Simulation summary

With DFT (PBEsol), we obtain for Mg3VO4 (space group P2/c, #13) (remark: without LO-TO splitting) an ω_max(Γ) of 577 1/cm.

With DFT (LDA), we obtain for Al3Ga (space group Pm-3m, #221) (remark: without LO-TO splitting) an ω_max(Γ) of 296 1/cm.

With hybrid DFT (HSE06), we obtain for CdHfAs2 (space group R-3m, #166) (on the lattice of MgHfAs2) a calculated band-gap energy of 0.00 eV.

With DFT (PBEsol), we obtain for ScNb2B6 (space group P6/mmm, #191) an incompressibility of 271 GPa.

Calculations on Hf4InC2Se (space group P-6m2, #187) with DFT (r2SCAN) yield a formation energy from the elements of -1.09 eV/atom.

With DFT (PBEsol), we obtain for V2Ni4AlGa5 (space group I4/mmm) a formation energy from the elements of -0.40 eV/atom.

With PBEsol+D3(BJ), we obtain for Be2SSe (space group P-4m2, #115) (-0.8% uniaxial strain along [110]) a volume of 15.1 Å3/atom.

Calculations on BaCa2Pb3S6 (space group C2/m) with DFT (PBEsol) yield a lowest q = 0 optical phonon frequency ν_opt (minus sign if imaginary) of 46.51 1/cm, a relative permittivity ε_r (electronic contribution, averaged over directions) of 7.754 and a static refractive index n(0) averaged over directions of 2.785.